First-principles data

Calculations on Bi substituting for Al in Al6Ge5 (space group R-3c) (1 in 24) with HSE yield a calculated energy separation between the highest filled and lowest empty states of 0.144 eV. With GGA-PBEsol, we obtain for Sr2Ni4GeSi (space group P-3m1) an electronic density of states near the Fermi level (within about 0.4 eV) of 0.607 states/eV per atom. Calculations on the (100) surface of Li3ClI2 (space group Imm2) (6.4 Å film) with HSE yield a calculated smallest valence-to-conduction band gap at the same k-point of 5.459 eV. Calculations on the (001) surface of CaIrGa4 (space group Pmma) (6.9 Å film) with r²SCAN yield a specific surface energy of 1.09 J/m^2. With HSE, we obtain for a neutral missing Ga atom (3-fold site) in tetragonal Ga6 Sr1 (space group P4/mmm) (periodic cell with 28 atoms) an electronic density of states near the Fermi level (within about 0.4 eV) of 0.245 states/eV per atom. Calculations on substitutional In on the Ga site in rhombohedral As1 Ga1 S1 Zn1 (space group R3m) (1 out of 13) with HSE yield a calculated maximum gap around the Fermi energy of 1.835 eV and a calculated energy separation between the highest filled and lowest empty states of 1.835 eV. Calculations on substitutional Cs on the Ba site (12-fold site) in tetragonal Ba2 In1 Sr1 (space group P4mm) (1 out of 16) with PET-OMat-S (machine-learned potential) yield a substitution energy E_sub of 0.38 eV. Calculations on substitutional Ge on the Sn site (site 2 of 3) in orthorhombic La2 Mg1 Sn8 (space group Cmmm) (1 out of 24) with GGA-PBEsol yield a substitution energy E_sub of 0.29 eV. With MACE-MPA-0+D3(BJ) (machine-learned potential), we obtain for a neutral missing Se atom (site 1 of 5) in trigonal Ga1 In7 Se5 Te3 (space group P3m1) (48-atom supercell, elemental reference states) a defect formation energy of 2.39 eV. Calculations on a neutral missing Ru atom (next to 6 Al, 6 Ru and 2 Ta) in orthorhombic Al5 Ru6 Ta1 (space group Cmmm) (36-atom supercell, elemental reference states) with MACE-MPA-0 (machine-learned potential) yield a defect formation energy of 1.93 eV. With MACE-MPA-0+D3(BJ) (machine-learned potential), we obtain for a two-dimensional (2D) nanosheet of monoclinic Hf1 S4 Se4 Sn3 (space group Cm) (1 layer thick) a formation energy per atom of -0.61 eV per atom. With GGA-PBEsol, we obtain for orthorhombic C3 V4 (space group Cmmm) an electronic density of states near the Fermi level (within about 0.4 eV) of 0.575 states/eV per atom. Calculations on a two-dimensional (2D) nanosheet of rhombohedral S1 Se1 Ta1 (space group R3m) (2-layer slab) with r2SCAN+D3(BJ) yield a cleavage energy of 0.46 J/m^2. With HISS, we obtain for the (0001) surface of Mg4In3 (space group P63/m) (7.9 Å film) an electron work function of 3.86 eV. With GGA-PBEsol, we obtain for trigonal As1 Be1 H1 Sr1(11-20) (space group P3m1) (7.9-Å-thick slab) a calculated bandgap energy of 1.19 eV. With r2SCAN+D4, we obtain for a neutral S-on-Se antisite in rhombohedral Bi4 S2 Se1 (space group R-3m) (28-atom supercell, elemental reference states) (remark: doubtful: it includes the strain energy of another functional's geometry) a defect formation energy of -0.06 eV. With vdW-DF2, we obtain for substitutional Cl on the Te site (next to 3 As and 3 Sn) in trigonal As2 Sn2 Te5 (space group P-3m1) (1 out of 20) a calculated maximum gap around the Fermi energy of 0.272 eV and a calculated energy separation between the highest filled and lowest empty states of 0.000 eV. Calculations on a two-dimensional (2D) nanosheet of monoclinic Hf3 S2 Se8 Zr2 (space group Cm) (1 layer thick) with r2SCAN+rVV10 yield a cleavage energy of 0.30 J/m^2. With PET-MAD-S 1.6 (machine-learned potential), we obtain for LaAgF4 (space group P4/mmm) a bulk modulus B of 72 GPa. Calculations on substitutional Na on the Ba site (20-fold site) in orthorhombic Ba2SiO4 (space group Pnma) (1 out of 8) with r²SCAN yield a total magnetization of the cell of 0.999 μ_B and a largest local spin magnetic moment μ_spin of 0.289 μ_B. With r2SCANh, we obtain for substitutional Se on the Te site (next to 2 Bi, 3 In and 1 Sb) in monoclinic Bi1 In2 Sb1 Te4 (space group P2/m) (1 out of 16) (remark: doubtful) a calculated energy separation between the highest filled and lowest empty states of 0.198 eV. With GGA-PBEsol, we obtain for rhombohedral B2 Ni1 O6 V1 (space group R-3) (remark: not the ground state) an electronic density of states near the Fermi level (within about 0.4 eV) of 0.397 states/eV per atom, an electron spin polarization in an energy window around EF of 66.95 % and a largest local spin magnetic moment μ_spin of 1.490 μ_B. Calculations on substitutional Y on the Ca site (next to 10 Ag and 8 Zn) in orthorhombic Ag5 Ca2 Zn5 (space group Pmmm) (1 out of 4) with r²SCAN yield a substitution energy E_sub of -0.08 eV. With GGA-PBEsol, we obtain for a two-dimensional (2D) nanosheet of monoclinic ordered Sb2S0.5Te2.5 (space group Cm) (1 layer thick) (remark: doubtful) a valence band maximum below the vacuum level of 4.91 eV.